Simulation summary

According to DFT-PBEsol, Zn4TeSe3 in P-43m (remark: doubtful) has a total (electronic + ionic) dielectric constant of 10.9.
At the r²SCAN+D3(BJ) level, 1T-tantalum diselenide in P-3m1 (ε_[1-100] = -2%, uniaxial) shows a computed energy band gap of 0.00 eV. Experimentally, unstrained TaSe2 (phase not stated) has a band gap of 0 eV (a metal, no gap).
According to DFT-PBEsol, Hf2IrAg in P4/mmm has a lowest q = 0 optical phonon frequency ν_opt (minus sign if imaginary) of -58.24 1/cm.
According to PBEsol+D3(BJ), YTeF in P63mc (on the lattice of YSeF) has a lowest q = 0 optical phonon frequency ν_opt (minus sign if imaginary) of -32.53 1/cm, an average ε∞ of 7.437, a directionally averaged long-wavelength refractive index of 2.727 and a double refraction (ne − no) of 0.065.